Computed values

Task: estimate the DD-RSH-CAM result for N on Se's site in MgZn3Se4 [P-43m] (an ordered alloy) (remark: a charge may not be stable; a lower state may be missing; this method missed its lab check).
Answer: transition level above valence band (+2/+1) 0.14 eV and transition level below conduction band (+2/+1) 3.23 eV

Task: estimate the r2SCAN meta-GGA result for scandium at the silicon position (Sc$_\text{Si}$) in sinoite (Si$_2$N$_2$O) (net spin 1 μB at charge 0 and 0 μB at charge -1) (remark: from an extrapolated curve; such barriers missed their lab check, and real ones can be far lower).
Answer: classical capture barrier from the configuration-coordinate curves (hole capture at charge -1) 0.01 eV and Marcus capture barrier (hole capture at charge -1) 0.02 eV

Task: estimate the r2SCAN meta-GGA result for a Zn atom (bonded to 5 O; 2.57 Å from the defect) at interstitial H (charge -1; as a hydroxyl; nearest metals Ga at 2.3 Å, Zn at 2.4 Å, Zn at 2.5 Å, Zn at 2.6 Å and In at 2.6 Å) in a-InGaZnO$_4$ obtained at a quenching rate of 3 K ps⁻¹ (remark: not checked against measurements; a learned potential made the glass; it may ionize in a larger cell; metals trap two of the electrons, and in HSE06 such forms are almost never as stable as charge +1; without the cell's charged background, about 0.2 eV higher per unit of positive charge; with the core hole its sign may differ).
Answer: initial-state Zn 1s binding-energy shift (relative to its element's mean in the defect-free film) -0.26 eV and initial-state Zn 1s binding-energy shift (relative to the same atom without the defect) 0.18 eV

Q: What does r2SCAN meta-GGA give for the V_C–S complex in molybdenum carbide Mo$_2$C [Pbcn] (S next to 6 Mo, including the vacancy's formation, S taken from H2S with release of H2, removed C referred to the pure element) (remark: not checked against measurements)?
A: The solution energy (without zero-point energy) is 2.15 eV and the solution energy (with zero-point energy) is 2.09 eV.

Q: What does r²SCAN on HSE06 geometries give for a magnesium–magnesium defect pair (Mg$_\text{Ga}$–Mg$_\text{Ga}$) in β-Ga$_2$O$_3$ (charge 0, spin 1, on the Ga site with 4 O at a mean 1.84 Å and the Ga site with 6 O at a mean 2.00 Å, about C1 symmetry, nucleus: O with 3 Ga at 1.86 to 2.00 Å, 2.48 Å from the atom with the most spin) (remark: in a test radical the isotropic part was over 25% off the all-electron value)?
A: The isotropic ¹⁷O hyperfine coupling a is -21.0 MHz and the axial ¹⁷O hyperfine coupling b (A∥ = a + 2b) is -15.1 MHz.

Q: What does ωB97M-V//r²SCAN+rVV10 give for the reaction SiH2Cl* + H* → SiH2* + HCl(g) (elimination from an adsorbed fragment; the group's Cl leaves with the other site's H, and its Si atom bonds to that site) at an atom of a step's edge and a top atom bonded to it (C-SiH2Cl and Si-H) on otherwise H-terminated 4H-SiC(0001) with bilayer steps (2.62 nm² cell) (remark: not checked against measurements; the reference surface relaxed to a lower form)?
A: The activation barrier is 3.21 eV.

Q: What does HSE06 hybrid DFT give for a silicon–nitrogen defect pair (Si$_\text{Ga}$–N$_\text{As}$) in zincblende GaAs [F$\bar{4}$3m] (charge 0, spin 1/2, about Cs symmetry, nucleus: Ga with 4 As at 2.44 to 2.51 Å, 4.3 Å from the atom with the most spin, mean of 2 alike) (remark: this charge is never the stable one; probably depends on the cell's size; rough, as it's sensitive to the k-mesh; the isotropic part lacks core polarization)?
A: The principal ⁶⁹Ga hyperfine value (smallest in size) is 210 MHz, the principal ⁶⁹Ga hyperfine value (middle in size) is 212 MHz and the principal ⁶⁹Ga hyperfine value (largest in size) is 225 MHz.

Task: estimate the r²SCAN+rVV10 result for the etch step (*Si)2SiCl2 + HCl(g) → (*Si)SiCl3 + *SiH (HCl breaking the Si-Si back bond; once the site has reacted with 1 HCl) on Si0.5Ge0.5(100)-(2×1), with one Cl on each dimer atom (at the Si that starts bonded to Cl at 2.06, Cl at 2.07, Si at 2.36 and Si at 2.38 Å, whose 2.38 Å bond breaks, 1.22 nm² cell) (remark: not checked against measurements; includes the strain of a crowded layer; one random arrangement of the alloy; other bonds change too).
Answer: reaction energy (from the separated reactants to the product) 0.75 eV